DFT results

wurtzite AlN in P6₃mc, N self-interstitial neighboring Al-site Si, charge -1, spin 1/2, about C1 symmetry, nucleus: N with 3 Al at 1.84 to 1.95 Å and 1 Si at 1.85 Å, 1.85 Å from the atom with the most spin / PBEsol on HSE06 geometries (remark: this charge is never the stable one; the sign means little, as η is near 1) / ¹⁴N quadrupole coupling constant e²qQ/h -1.24 MHz
beta-Si₃N₄ in P6₃/m, N vacancy neighboring Si-site Hf, charge 0, spin 1/2, on the N site with 3 Si at a mean 1.73 Å, about Cs symmetry, nucleus: N with 3 Si at 1.72 to 1.75 Å, 3.52 Å from the atom with the most spin, mean of 2 alike / r2SCAN on HSE06 geometries / ¹⁴N quadrupole coupling constant e²qQ/h -2.16 MHz / spin density integrated over the atom's Voronoi cell 0.043 electrons
hexagonal GaN, Ga-site B neighboring Ga-site Al, charge +1, spin 1/2, about Cs symmetry, nucleus: N with 1 Al at 1.89 Å and 2 Ga at 1.94 Å, with the most spin / r2SCAN on HSE06 geometries / ¹⁴N quadrupole coupling constant e²qQ/h 4.48 MHz / spin density integrated over the atom's Voronoi cell 0.767 electrons